Calculated properties

compound; symmetry; case; method; remark; result
ZrSnSe4; -; sheet; optB86b-vdW; -; density of states within about 0.4 eV of the Fermi energy 0.285 states/eV per atom
V2Cr2GaSe8; Imm2; neutral Se vacancy (next to 2 Cr and 1 V), 26-atom cell; DFT (r2SCAN); -; "density of states within about 0.4 eV of the Fermi energy 0.269 states/eV per atom; degree of spin polarisation around E_F 98.02 %; total spin magnetic moment of the cell 19.99 μB; largest atomic spin magnetic moment 3.299 μB"
LaRh₂PtB; #10; La-site Hf, on 1 of 6 sublattice sites; HISS; -; density of states within about 0.4 eV of the Fermi energy 0.215 states/eV per atom
CaMgPd₂Ga₂; #164; Pd-site Cu, on 1 of 12 sublattice sites; r²SCAN+SOC; -; density of states within about 0.4 eV of the Fermi energy 0.399 states/eV per atom
Y₆AuSe₅; #12; -; r²SCAN+SOC; -; density of states within about 0.4 eV of the Fermi energy 0.349 states/eV per atom
Zr₅Te₄; #87; Te-site Cl, on 1 of 12 sublattice sites; DFT (PBEsol); -; density of states within about 0.4 eV of the Fermi energy 0.620 states/eV per atom
Hf₃CoSi₃; #12; -; DFT (r2SCAN); -; density of states within about 0.4 eV of the Fermi energy 0.469 states/eV per atom
FeNi₅Pt; #44; -; DFT (PBEsol); -; "density of states within about 0.4 eV of the Fermi energy 1.294 states/eV per atom; degree of spin polarisation around E_F -51.88 %; largest atomic spin magnetic moment 2.721 μB; ΔH_mix relative to FeNi₆ (Immm) and FePt₆ (Immm) -5.714 meV atom⁻¹"
YbAgBi; P63mc; Pb substituting for Bi, 1 in 12; HSE12; doubtful; density of states within about 0.4 eV of the Fermi energy 0.094 states/eV per atom
HfTi₄Mo₃Si₈; #25; -; hybrid DFT (HSE06); -; density of states within about 0.4 eV of the Fermi energy 0.376 states/eV per atom
rock-salt yttrium monoselenide; #225; -; AM05; -; density of states within about 0.4 eV of the Fermi energy 0.472 states/eV per atom
Ti₂VCN₂; #139; neutral N-on-C antisite defect, supercell of 30 atoms; hybrid DFT (HSE06); -; density of states within about 0.4 eV of the Fermi energy 0.312 states/eV per atom
Rh₃In; #139; -; DFT (PBEsol); -; density of states within about 0.4 eV of the Fermi energy 1.036 states/eV per atom
ScHfZr₆; #38; Hf-site Nb, on 1 of 4 sublattice sites; hybrid DFT (HSE06); -; density of states within about 0.4 eV of the Fermi energy 0.609 states/eV per atom
Ca5TaN4F2; Amm2; neutral N vacancy (5-fold site), 36-atom cell; DFT (PBEsol); doubtful: a missing or small moment may come from starting with too little spin, or none; density of states within about 0.4 eV of the Fermi energy 0.231 states/eV per atom
Ag₂PO₄; #70; P-site S, on 1 of 6 sublattice sites; DFT (PBEsol); -; density of states within about 0.4 eV of the Fermi energy 0.336 states/eV per atom
Ta₂Rh₃; #43; neutral Rh monovacancy (site 1 of 2), supercell of 30 atoms; DFT (r2SCAN); -; density of states within about 0.4 eV of the Fermi energy 0.640 states/eV per atom
Ba₂Al₄Si₃Ge; #115; neutral Al monovacancy (site 1 of 3), supercell of 30 atoms; hybrid DFT (HSE06); -; density of states within about 0.4 eV of the Fermi energy 0.237 states/eV per atom
Sr₃Pd₃Si; #2; -; HSEsol; -; density of states within about 0.4 eV of the Fermi energy 0.373 states/eV per atom
Y5Ge3; P63/mcm; -; MS-B86bl; -; density of states within about 0.4 eV of the Fermi energy 0.566 states/eV per atom
CrPtPd6; P4/mmm; Au substituting for Pt, 1 in 4; DFT (PBEsol); -; "density of states within about 0.4 eV of the Fermi energy 1.331 states/eV per atom; degree of spin polarisation around E_F 31.10 %; largest atomic spin magnetic moment 2.682 μB"
La₄PtPd₃; #25; neutral La monovacancy (next to 3 Pd and 4 Pt), supercell of 32 atoms; vdW-DF-C09; -; density of states within about 0.4 eV of the Fermi energy 0.739 states/eV per atom
Sc3Te4; Cmmm; neutral Sc vacancy (site 2 of 2), 28-atom cell; DFT (PBEsol); -; density of states within about 0.4 eV of the Fermi energy 0.213 states/eV per atom
Ti3IrCo2; P4/mmm; neutral C interstitial, 24-atom cell; hybrid DFT (HSE06); -; "density of states within about 0.4 eV of the Fermi energy 0.329 states/eV per atom; degree of spin polarisation around E_F 45.62 %; largest atomic spin magnetic moment 1.717 μB"